Simulation summary

Task: estimate the r2SCAN result for ScAlN2 (space group R-3m) (+2% uniaxial strain along [11-20]).
Answer: harmonic mean of the directional hole effective masses 0.484 m_e, strain energy 4.869 meV/atom and axial stress under uniaxial loading (tensile positive) 7.679 GPa

Task: estimate the PBEsol result for rhombohedral ScYAl2O6 (space group R32).
Answer: harmonic mean of the directional hole effective masses 0.924 m_e

Q: What does PBE give for rhombohedral double perovskite Ba2BiTaO6 (+2% strain along [1-100], no Poisson relaxation) (remark: doubtful: the cells may differ in a second way, such as a distortion that only some of them made, so their differences needn't come from the stated change)?
A: The harmonic mean of the directional hole effective masses is 0.452 m_e, the strain energy is 3.122 meV/atom and the axial stress under uniaxial loading (tensile positive) is 3.663 GPa.

Task: estimate the PBE+D3(BJ) result for orthorhombic Mg3Se2S (space group Cmc21) ((010) plane strained biaxially by +0.5%).
Answer: harmonic mean of the directional hole effective masses 0.591 m_e

Task: estimate the WC result for monoclinic InGaO3 (space group C2/m) (remark: doubtful).
Answer: harmonic mean of the directional hole effective masses 0.599 m_e

Task: estimate the PBE result for BaCeO2F2 (space group R3m) (-1% biaxial strain in the (10-10) plane) (remark: doubtful).
Answer: harmonic mean of the directional hole effective masses 8.751 m_e

Task: estimate the r2SCAN result for tetragonal NaBiSn2O6 (space group P4mm) (in the unit cell of NaBiTi2O6) (remark: doubtful: it relaxed to a cell whose proportions differ from the given one's by over 8%).
Answer: harmonic mean of the directional hole effective masses 1.426 m_e

Q: What does LDA give for monoclinic CdHg5Te6 (space group C2) (remark: doubtful)?
A: The harmonic mean of the directional hole effective masses is 0.867 m_e.